Simulation summary

Al₅CuRh₄(110) slab (P4/mmm, no. 123), 8.4 Å film | optB88-vdW (remark: doubtful: it includes the strain energy of another functional's geometry) | γ_surf 1.85 J m⁻²
ordered In₀.₆Ga₀.₄As₀.₂Sb₀.₈(100) slab (Imm2, no. 44), 6.7 Å film | AM05 (remark: doubtful: it includes the strain energy of another functional's geometry) | γ_surf 0.48 J m⁻²
AsRhZr(110) slab (F4̄3m, no. 216), 10.7 Å film | PET-OMat-S (machine-learned potential) | γ_surf 1.56 J m⁻²
BiLaO₂Te(100) slab (I4mm, no. 107), 4.0 Å film | HSE03 (remark: doubtful: it includes the strain energy of another functional's geometry) | γ_surf 0.54 J m⁻²
AlCo₂Ni(100) slab (I4̄m2, no. 119), 5.4 Å film | DFT-r2SCAN (remark: doubtful: it includes the strain energy of another functional's geometry) | γ_surf 2.22 J m⁻²
ordered Cd₀.₂Zn₀.₈S₀.₄Se₀.₆(100) slab (Imm2, no. 44), 5.9 Å film | PET-OMat-S (machine-learned potential) | γ_surf 0.35 J m⁻²
Ag₃Cu₂(112̄0) slab (R3̄m, no. 166), 11.1 Å film | DFT-HSE06 (remark: doubtful: it includes the strain energy of another functional's geometry) | γ_surf 0.95 J m⁻²
Pb2CdSSe2 (Imm2), (010) surface, 8.9 Å film | DFT-HSE06 (remark: doubtful: it includes the strain energy of another functional's geometry) | γ_surf 0.21 J m⁻²
Ag₂ScZn(110) slab (P4mm, no. 99), 4.7 Å film | DFT (LDA) (remark: doubtful: it includes the strain energy of another functional's geometry) | γ_surf 1.42 J m⁻²
Ag₃Au₂(010) slab (Immm, no. 71), 8.2 Å film | r²SCAN+rVV10 (remark: doubtful: it includes the strain energy of another functional's geometry) | γ_surf 1.31 J m⁻²
AuP₄Sn₅(110) slab (I4/mmm, no. 139), 11.1 Å film | DFT-r2SCAN | γ_surf 0.43 J m⁻²
marrite (AgAsPbS₃), (001) facet, 3.6 Å film | vdW-DF-C09 (remark: doubtful: it includes the strain energy of another functional's geometry) | γ_surf 0.42 J m⁻²
N₃Nb₂Ti(112̄0) slab (P6̄m2, no. 187), 7.3 Å film | DFT-PBEsol | γ_surf 3.00 J m⁻²
Nb₄Pt₃Rh(110) slab (P4/mmm, no. 123), 3.9 Å film | DFT-r2SCAN | γ_surf 2.44 J m⁻²
TiNb2Cu (P4mm), (110) surface, 4.6 Å film | PET-MAD-S 1.6 (machine-learned potential) | γ_surf 2.12 J m⁻²
Al₂La₃Sn₂(010) slab (Immm, no. 71), 4.6 Å film | DFT-PBEsol | γ_surf 1.15 J m⁻²